Calculated properties

- interstitial H in amorphous In-Zn oxide (In:Zn = 2:1), mean over samples: HSE06 (relaxed in HSE06) (remark: a learned potential made the glass; not checked against measurements; the RPA puts such levels lower in energy; some of its traps are shallow in r2SCAN, and may ionise in a larger cell) transition level below conduction band (+1/-1, between each charge's most stable site) -0.82 eV
- gas-phase reaction BMe2(NEt2) → BHMe2 + EtN=CHMe: CCSD(T)//PBE0-D3(BJ) (remark: not checked against measurements) activation enthalpy at 298 K (one step) 231.9 kJ/mol
- amorphous In-Ga-O with In:Ga = 1:5, H atom (neighbours Ga at 2.13 Å (which has 4 O), Ga at 2.17 Å (4 O); nearest O at 1.93 and 2.25 Å) with the most spin in its sphere at interstitial H (charge 0; as H on metal; nearest metals Ga at 2.1 Å, Ga at 2.2 Å, Ga at 2.9 Å, Ga at 2.9 Å and In at 3.1 Å): r²SCAN (remark: a learned potential made the glass; the structure isn't a minimum in HSE06; this form is never the stable one in HSE06) isotropic ¹H hyperfine coupling 1114 MHz, principal ¹H hyperfine value (smallest in size) 1106 MHz, principal ¹H hyperfine value (middle in size) 1113 MHz, principal ¹H hyperfine value (largest in size) 1121 MHz
- H_i in a-Ga-Zn-O (Ga:Zn = 1:5), 150-atom sample no. 1: r²SCAN (remark: a learned potential made the glass; not checked against measurements) mean energy over all O sites, relative to the most stable form found (charge +1) 0.84 eV, standard deviation of the energy over all O sites (charge +1) 0.38 eV